r²SCAN+rVV10 gives R-3c Ga2O3(01-12) on Fd-3m Ca2Ta2O7(100) a minimum distance across the interface d_min of 1.84 angstrom and a dipole-induced potential shift at the interface of -0.482 eV.

r²SCAN+rVV10 gives tetragonal LaOF(001) on top of cubic ZnCr₂O₄(100) a minimum distance across the interface d_min of 2.04 angstrom and a dipole-induced potential shift at the interface of -1.13 eV.

r²SCAN+rVV10 predicts that orthorhombic NiSi(111) on top of monoclinic HfSe₃(10-1), fit 2 has a minimum distance across the interface d_min of 2.33 angstrom and a dipole-induced potential shift at the interface of -0.898 eV.

r²SCAN+rVV10 predicts that Fd-3m LaNi2(100) on Pa-3 MgTe2(100) has a minimum distance across the interface d_min of 2.50 angstrom and a dipole-induced potential shift at the interface of -1.31 eV.

r²SCAN+rVV10 predicts that cubic Au(110) on top of orthorhombic PbBi₂S₄(001) has a minimum distance across the interface d_min of 2.37 angstrom and a dipole-induced potential shift at the interface of -0.247 eV.

r²SCAN+rVV10 gives monoclinic Y₂Si₂O₇(010) on top of orthorhombic Au₂O₃(110) a minimum distance across the interface d_min of 1.97 angstrom.

r²SCAN+rVV10 gives cubic NdSb(100) on top of orthorhombic GeSe(100) a minimum distance across the interface d_min of 2.88 angstrom and a dipole-induced potential shift at the interface of -0.381 eV.

r²SCAN+rVV10 gives cubic Au(111) on top of monoclinic As₂Te₃(100) a minimum distance across the interface d_min of 2.68 angstrom and a dipole-induced potential shift at the interface of 0.906 eV.

r²SCAN+rVV10 predicts that tetragonal MoO₂(100) on top of orthorhombic BaTiO₃(100) has a minimum distance across the interface d_min of 2.82 angstrom and a dipole-induced potential shift at the interface of 2.95 eV.

r²SCAN+rVV10 predicts that cubic Mo(110) on top of monoclinic Al₂O₃(100), fit 2 has a minimum distance across the interface d_min of 2.39 angstrom and a dipole-induced potential shift at the interface of 1.45 eV.

r²SCAN+rVV10 predicts that cubic Pd(110) on top of tetragonal Ga₂AsP(100) [zincblende (110)] has a minimum distance across the interface d_min of 2.45 angstrom and a dipole-induced potential shift at the interface of 0.0836 eV.

r²SCAN+rVV10 gives cubic Pb(100) on top of cubic Si(100) a minimum distance across the interface d_min of 2.82 angstrom and a dipole-induced potential shift at the interface of -1.12 eV.

r²SCAN+rVV10 gives cubic ScPt₃(100) on top of tetragonal BiOBr(001) a minimum distance across the interface d_min of 2.77 angstrom and a dipole-induced potential shift at the interface of 0.108 eV.

r²SCAN+rVV10 predicts that cubic Ag(111) on top of hexagonal Al₅C₃N(0001) has a minimum distance across the interface d_min of 2.67 angstrom and a dipole-induced potential shift at the interface of 1.16 eV.

r²SCAN+rVV10 gives Fm-3m Ag(111) on P-3m1 BaMg2As2(10-11), fit 3 a minimum distance across the interface d_min of 2.60 angstrom and a dipole-induced potential shift at the interface of 1.60 eV.

r²SCAN+rVV10 predicts that I4/mmm In(110) on F-43m BN(110) has a minimum distance across the interface d_min of 2.40 angstrom and a dipole-induced potential shift at the interface of -0.610 eV.